At the RPBE level, Si substituting for Ni at the Σ7 (321)[-111] symmetric tilt grain boundary in CsCl-type NiAl (1.09 solute atoms per nm²) (remark: not checked against measurements) shows a lowest segregation energy relative to the same kind of site in bulk NiAl (negative if bound) of -1.20 eV.